First-principles data

Formula & Case & Functional & Remark & Preferred charge state for a Fermi level at the valence band top of amorphous La₂O₃ [e] & Equilibrium charge state at EF = EC in a-La₂O₃ [e] \\
\hline
V_O–2H complex near the interface of a-La₂O₃ on a-SiO₂ & 0.5 Å into the amorphous La2O3 from interface 1 & HISS & one site in one model; shallow levels aren't counted; the passivant doesn't stay bonded at the defect; includes a wider rearrangement of the stack; its depth differs with its charge & 4 & 0.00 \\